First-principles data

Q: What does TM give for monoclinic NaHgSe (sodium mercury selenide) (C2/m, #12)?
A: The calculated widest gap near the Fermi level is 1.485 eV and the calculated gap between filled and empty levels is 1.485 eV.

Task: estimate the DFT (r2SCAN) result for a (100) slab of tetragonal SrNbIr intermetallic (P4/nmm, #129) (6.8 Å film).
Answer: work function 3.25 eV

Task: estimate the hybrid DFT (HSE06) result for Co_Cu in tetragonal Cu2CaSiS4 (I-42m, #121) (1 in 8).
Answer: calculated gap between filled and empty levels 2.058 eV, net spin moment of the cell 2 μB and largest spin moment on one atom 1.853 μB

Task: estimate the DFT-PBEsol result for hexagonal Rb2K4SbBi (P-6m2, #187).
Answer: elastic constant C33 27.16 GPa, elastic constant C44 3.45 GPa and Poisson's ratio (Hill average) 0.317

Task: estimate the DFT-PBEsol result for a (100) slab of tetragonal Rb4IrO4 (rubidium iridium oxide) (I4/m, #87) (4.1 Å film) (remark: not the ground state).
Answer: net magnetic moment 0.31 μB/atom

Q: What does hybrid DFT (HSE06) give for tetragonal AuCuCs2Cl2Br4 (I4/mmm, #139)?
A: The calculated widest gap near the Fermi level is 2.112 eV and the calculated gap between filled and empty levels is 0.997 eV.

Task: estimate the DFT (r2SCAN) result for trigonal Ni2CuAl2 intermetallic (P3m1, #156).
Answer: lattice constant a 3.959 Å, lattice constant c 9.666 Å, density 5.945 g/cm³, mean distance to the nearest neighbour 2.385 Å and shortest distance between two atoms 2.336 Å

Task: estimate the rev-vdW-DF2 result for a (101) slab of tetragonal Rb2TeCl2Br4 (I4/m, #87) (18.3 Å film) (remark: doubtful: it includes the strain energy of another functional's geometry).
Answer: surface energy 0.13 J/m2

Task: estimate the DFT (r2SCAN) result for a (010) slab of monoclinic PbCd3S4 (lead cadmium sulfide) (Cm, #8) (8.4 Å film).
Answer: electron affinity 3.56 eV

Q: What does vdW-DF3-opt2 give for monoclinic bismuth pyrotitanate (C2/m, #12)?
A: The hole mass (harmonic mean over directions) is 2.502 m_e.

Task: estimate the hybrid DFT (HSE06) result for GeSiO4 (Pmmm).
Answer: volume 8.5 Å³/atom

Q: What does vdW-DF2 give for Ag substituting for Zn in Pd7Au3Zn2 (Fmmm) (1 in 6)?
A: The density of states within about 0.4 eV of the Fermi level is 0.700 states/eV per atom.